Simulation summary

Within LAK on r2SCAN geometries, an O atom (bonded to 2 Ga and 2 Zn; 3.00 Å from the defect) at an O vacancy with one H 2.2 Å away (charge -1; as H on metal; the missing O was bonded to 1 Ga and 3 Zn; the metals nearest to the vacant site are Ga at 1.5 Å, Zn at 1.7 Å, Zn at 1.8 Å, Zn at 2.0 Å and Ga at 3.3 Å) in amorphous gallium-zinc oxide (1:1 Ga:Zn) (remark: such values missed their lab check; a learned potential made the glass; metals trap two of the electrons) is found to have a quadrupole coupling C_Q of ¹⁷O of -2.61 MHz.
The reaction Si-O + H2 → Si-H + H-O of one molecule with one Si-O bond in MgSiO3 (amorphous) (one site chosen for a low-lying TS, bond length 1.65 Å, attacked Si neighbors: 4 O, leaving O neighbors: 1 Si + 2 Mg, angles to the bond: 93°, 113°) was studied in r2SCAN+rVV10 (remark: a learned potential made the glass; other bonds change too; the highest of 2 saddles; rough, as the saddle's unstable mode wasn't resolved), where its zero-point correction to the transition-state energy (relative to the free gas and the empty glass) equals 0.23 eV.
Within PBE0-D3(BJ)/SMD//B3LYP-D4, the aqueous cleavage of the Si-N bond of Si(NH2)3-NH2 (a cluster model of silicon nitride) by acid hydrolysis with H3O⁺ (1 further explicit water, etchant at 1 mol/L, associative path) (remark: this method missed its lab check; with so few waters the separated reactants lie too high, so the etchant seems too reactive) is found to have a Gibbs energy of the product complex relative to the separated reactants (25 °C) of -160.9 kJ/mol.
Within RPBE//r2SCAN+rVV10, the reaction O-H* + SiCl4 → O-SiCl3* + HCl (first ligand exchange) on β-Ga2O3(010) with 5.8 terminal (μ1) OH and 5.8 bridging OH per nm² (1.37 nm² surface cell) (remark: r2SCAN+rVV10 missed its lab check on barriers; a higher saddle may lie on the way) is found to have a transition-state energy (relative to the separated reactants) of 0.86 eV and a reverse barrier (from an intermediate) of 0.68 eV.
The Hf-Hf pair (Hf_Al–Hf_Al) in aluminum nitride (charge -1, spin 1/2, about Cs symmetry, nucleus: Al with 4 N at 1.80 to 1.90 Å, 3.2 Å from the atom with the most spin, mean of 2 alike) was studied in HSE06 (remark: the isotropic part lacks core polarization), where its isotropic ²⁷Al hyperfine coupling a equals 15.7 MHz and its axial ²⁷Al hyperfine coupling b (A∥ = a + 2b) equals 1.16 MHz.
The etch step (*O)2Si(OH)2 + H2O(g) → (*O)Si(OH)3 + *OH (H2O breaking the Si-O back bond, with a neighbouring group of the surface as the proton's relay; once the site has reacted with 1 H2O) on amorphous SiO2 surface with 1.4 free OH/nm² (four-coordinate Si site, Si-O = 1.61/1.62/1.63/1.63 Å in the initial state, 1.63 Å bond dissociates, 1.45 nm² periodic cell) was studied in r2SCAN+rVV10 (remark: one patch of a glass that a learned potential made; one site of one small amorphous model; the surface is metastable, as it has a lower form), where its zero-point correction to the activation barrier (from the adsorbed state) equals -0.10 eV, its zero-point correction to the transition-state energy (relative to the separated reactants) equals 0.02 eV, its zero-point correction to the adsorption energy before reaction equals 0.12 eV and its zero-point correction to the reaction energy (from the separated reactants to the product) equals 0.12 eV.
Within HSE06, Ga on Mg's site next to Ga on Mg's site in MgO (Fm-3m) (charge +1, spin 1/2, about C2v symmetry, nucleus: Ga with 6 O at 2.03 to 2.04 Å, part of the defect, 3.07 Å from the atom with the most spin) (remark: this charge is never the stable one; the isotropic part lacks core polarization) is found to have an isotropic ⁶⁹Ga hyperfine coupling a of 115 MHz and an axial ⁶⁹Ga hyperfine coupling b (A∥ = a + 2b) of -0.15 MHz.
the aqueous cleavage of the W-O bond of WO2(OH)-OWO2OH (a cluster model of WO3) by H3PO4 (1 further explicit water, etchant at 1 mol/L, an alternative to the lowest path found, a path on which the metal first binds the new group) was studied in PBE0-D3(BJ)/SMD//B3LYP-D4 (remark: this method missed its lab check; the metal has fewer neighbors than in many solids, so may react far more easily than its film; the metal may hold too few waters; ωB97M-V's barriers on metals are below measured ones; forms with a further bridge, which can be much lower, were left out), where its Gibbs energy barrier at 25 °C (largest rise from the reactants or any minimum reached first) equals 42.4 kJ/mol.
the reaction MoOCl* → MoO* + Cl* on Si-terminated Mo3Si(110) precovered with 14.8 Si per nm² (1.35 nm² cell) was studied in r2SCAN+rVV10//rev-vdW-DF2 (remark: the same calculation in rev-vdW-DF2 missed its lab check on clean surfaces' barriers; the surface itself rearranges; an adsorbed state may be short-lived; the layer rearranges into a higher form than its reference, and a lower one may exist; the layer has a lower arrangement that the search missed), where its reverse activation barrier from the separately adsorbed products equals 0.09 eV.
The reaction Si2H6(g) → SiH3* + SiH3* (dissociative adsorption; SiH3 goes to the Ga atom and SiH3 to the As atom) at the two atoms of one dimer (bare Ga and bare As) on α phase of the clean GaAs(001)-c(4×4) surface (middle dimer in its block, cell area 1.28 nm²) was studied in RPBE//r2SCAN+rVV10 (remark: r2SCAN+rVV10 missed its lab check on barriers), where its activation barrier (from the adsorbed state) equals 1.07 eV, its transition-state energy (relative to the separated reactants) equals 1.34 eV, its reverse barrier equals 1.49 eV and its overall barrier (largest rise from any state to a later one) equals 1.34 eV.
Within r2SCAN+rVV10, a top Cu atom (originally bonded to 3 Cl) carrying 1 THF on CuCl(110) (surface unit cell of 1.60 nm²) (remark: the whole slab distorted, so it may not be the real surface) is found to have a Bader charge of the Cu atom of 0.64 e, a total Bader charge of the ligands of 0.03 e, an outward displacement of the Cu atom of 0.26 Å, a length of the Cu atom's shortest bond to the surface of 2.27 Å and a number of the Cu atom's remaining bonds to the surface of 3.
Within G0W0@ωB97X-D3(BJ)//ωB97X-D3(BJ), gaseous P(SiMe3)Cl2 (name: dichloro(trimethylsilyl)phosphine) is found to have a binding energy of occupied level 1 (counted from the highest, with levels of like energy grouped) of 8.9 eV, a binding energy of occupied level 2 (counted from the highest, with levels of like energy grouped) of 11.1 eV, a binding energy of occupied level 3 (counted from the highest, with levels of like energy grouped) of 11.4 eV, a binding energy of occupied level 4 (counted from the highest, with levels of like energy grouped) of 11.6 eV, a binding energy of occupied level 5 (counted from the highest, with levels of like energy grouped) of 11.9 eV and a binding energy of occupied level 6 (counted from the highest, with levels of like energy grouped) of 12.8 eV.
Within r²SCAN, the Ge-O pair (Ge_La–O_i) in A-lanthana (charge -1, on the O site with 4 La at 2.37 to 2.45 Å, atom: O with 1 Ge at 1.80 Å and 3 La at 2.55 to 2.67 Å, 1.8 Å from the defect) is found to have a Bader charge of O (ground state) of -1.37 e and a change in the Bader charge of O (from the perfect crystal) of 0.00 e.
a substrate-free HfO2 film 6 cation layers thick, cut parallel to the (001) plane of the monoclinic P21/c crystal (p(2×1), clean surfaces, 2 Y on Hf sites plus 1 O vacancy per 53 Å², dopants one cation layer below the surface) was studied in r2SCAN+rVV10 (remark: not checked against measurements; includes a move of the O vacancy to the surface), where its mean change on doping in the bond vectors of cation layer 1 (counted from the face near the dopants) equals 0.69 Å, its mean change on doping in the bond vectors of cation layer 2 (counted from the face near the dopants) equals 0.26 Å, its mean change on doping in the bond vectors of cation layer 3 (counted from the face near the dopants) equals 0.11 Å, its mean change on doping in the bond vectors of cation layer 4 (counted from the face near the dopants) equals 0.05 Å, its mean change on doping in the bond vectors of cation layer 5 (counted from the face near the dopants) equals 0.03 Å and its mean change on doping in the bond vectors of cation layer 6 (counted from the face near the dopants) equals 0.02 Å.
An additional atom of rhodium in titanium diboride (P6/mmm, #191) (on a B site, having kicked out the B atom) was studied in r²SCAN, where its Bader charge of Rh equals -1.23 e, its magnetic moment of Rh equals 0 μB, its relaxation volume equals 24.5 Å³, its shortest Rh-B distance equals 1.95 Å and its shortest Rh-Ti distance equals 2.46 Å.
Within optB88-vdW//rev-vdW-DF2, the dissociation of adsorbed CC(O)O to adsorbed CO2 and C on the Ru(10-15) surface with atomic oxygen preadsorbed at a coverage of 14.8 nm⁻² (1.35 nm² surface supercell) (remark: the same calculation in rev-vdW-DF2 missed its lab check on clean surfaces' barriers; the surface itself rearranges; the layer rearranges into a higher form than its reference, and a lower one may exist; the search may have missed a lower arrangement of the layer) is found to have a reverse activation barrier from the separately adsorbed products of 2.16 eV.
A neutral N atom on Ge's site in clean Ge(111)-2×2 with adatoms (1.66 nm² cell) was studied in r2SCAN+rVV10 (remark: this method missed its lab check; may include the trapping of the dopant's carrier), where its segregation energy from the sixth atomic layer to the top atomic layer (a threefold site) (negative if favourable) equals -1.59 eV and its segregation energy from the sixth atomic layer to the third atomic layer (negative if favourable) equals -0.79 eV.
The band of the C-C stretch of CH2 bonded to C and Ir (one mode per cell) at the reacting site after the step Ru(EtCp)2 → C14H17Ru* + H* (Ru(EtCp)2 dissociates at a C-H bond of an ethyl's CH3) on adsorbate-free Ir(111) (1.0 nm² supercell) was studied in PBEsol (remark: not checked against measurements; the product may have lower forms), where its infrared intensity (per cell, field normal to the surface) equals 0.1 km/mol.
Within LAK ΔSCF on r2SCAN geometries, the nearest metal to an H on metal at an O vacancy holding two H (charge 0) in amorphous oxide with a metal composition of In:Ga:Zn = 1:1:2 (remark: not checked against measurements; a learned potential made the glass; some sites include a lasting rearrangement of the glass) is found to have a core-level In 3d binding-energy shift (relative to its element's mean in the defect-free film, mean over 7 sites where that is In) of 0.23 eV, a core-level In 3d binding-energy shift (relative to its element's mean in the defect-free film, lowest of 7 sites where that is In) of 0.12 eV, a core-level In 3d binding-energy shift (relative to its element's mean in the defect-free film, highest of 7 sites where that is In) of 0.54 eV, a scatter (1σ) of the core-level In 3d binding-energy shift (over 7 sites where that is In) of 0.15 eV, a core-level Zn 2p binding-energy shift (relative to its element's mean in the defect-free film, mean over 7 sites where that is Zn) of 0.05 eV and a core-level Zn 2p binding-energy shift (relative to its element's mean in the defect-free film, lowest of 7 sites where that is Zn) of -0.67 eV.
An ordered monolayer of the phosphonic acid C7H9O3P (R-PO(OH)2 → RPO3H* + H*, R = benzyl, H* on a surface anion) on bare monoclinic HfO2(001) was studied in rev-vdW-DF2 (remark: not checked against measurements; the surface may rebuild to a lower form; a small difference, which magnifies errors; at one density or more, includes a rearrangement of the surface; at one density or more, protons moved, so the layer isn't quite the equation's product), where its reaction energy per added molecule (on going from 2.53 to 3.79 per nm², negative if favourable) equals -2.8 eV.
the TiN/o-Hf0.5Zr0.5O2/TiN stack in short circuit ((001)-oriented Pca2_1 film, Ti-terminated (111) electrodes) (8 cation planes thick, ordered alloy, rock-salt TiN strained to fit the film, abrupt single-domain model, polarization counted from cubic fluorite, with W in place of all the outermost cations and 1 O added for each outermost cation at its top interface, at the top electrode) was studied in PBEsol on r2SCAN+rVV10 geometries (remark: the same calculation in r2SCAN+rVV10 missed its lab check; sensitive to spin; includes any change in the interface's bonding), where its change in the electron barrier on polarization switching (pointing away from the electrode minus toward it) equals -0.09 eV.
Within transition-state theory on rev-vdW-DF2//r2SCAN+rVV10, the reaction N-SiH(NH2)(NMe2)* + NH3 → N-SiH(NH2)2* + HNMe2 (co-reactant's ligand exchange; following N-H* + SiH(NMe2)3 → N-SiH(NMe2)2* + HNMe2 and then N-SiH(NMe2)2* + NH3 → N-SiH(NH2)(NMe2)* + HNMe2; the grafted Si is bonded to one NH of the surface) on β-Si3N4(0001) with NH2 at 6.0 × 10¹⁴ cm⁻² and NH at 6.0 × 10¹⁴ cm⁻² (1.50 nm² surface cell) (remark: r2SCAN+rVV10 missed its lab check on barriers) is found to have a log10 of the rate of crossing the barrier in s⁻¹ (from the gas at 1 Torr, per free site, 100 °C) of -11.6, a log10 of the rate of crossing the barrier in s⁻¹ (from the gas at 1 Torr, per free site, 200 °C) of -8.8, a log10 of the rate of crossing the barrier in s⁻¹ (from the gas at 1 Torr, per free site, 300 °C) of -7.0, a log10 of the rate of crossing the barrier in s⁻¹ (from the gas at 1 Torr, per free site, 400 °C) of -5.6, a log10 of the rate constant of crossing the barrier in s⁻¹ (from the adsorbed state, 100 °C) of -6.0 and a log10 of the rate constant of crossing the barrier in s⁻¹ (from the adsorbed state, 200 °C) of -2.4.
Within ωB97M-V/C-PCM//B3LYP-D4 with no outer waters, the ligand substitution [Fe(C2H3O2)(H2O)5]⁺ + C2H3O2⁻ → [Fe(C2H3O2)2(H2O)4] + H2O in aqueous solution (ligand, in any protonation state: acetate) (remark: the same calculation in ωB97M-V/SMD missed its lab check) is found to have a log10 of the binding constant at 25 °C of 9.4.
Within r2SCAN on HSE06 geometries, substitutional Mn on the B site (Mn_B) in c-boron nitride (charge 0, spin 2, about D2d symmetry, nucleus: B with 4 N at 1.55 to 1.57 Å, 4.44 Å from the atom with the most spin, mean of 12 alike) (remark: the ground state is unsure; in a test radical the isotropic part was over 25% off the all-electron value) is found to have an isotropic ¹¹B hyperfine coupling a of 0.03 MHz and an axial ¹¹B hyperfine coupling b (A∥ = a + 2b) of 0.28 MHz.